r2SCAN on r2SCAN+rVV10 geometries predicts that the reaction Si-N + HCl → Si-Cl + H-N of one molecule with one Si-N bond in silicon-rich amorphous SiN:H network in which H makes up 13% of the atoms (Si52N56H16 cell) (one 1.78 Å Si–N linkage selected for low TS energy, attack at the Si center bearing 3 N and 1 Si, leaving N bridging 3 Si at 103° and 113° to the linkage) (remark: barely checked against measurements; the glass is a bond-switching model; probably about 0.2 eV too low, to judge by coupled cluster on molecules; the attacked bond doesn't fully break) has a transition-state energy (relative to the free gas and the empty glass) of 0.05 eV and an activation barrier (from the molecule's lowest state beside the bond) of 0.14 eV.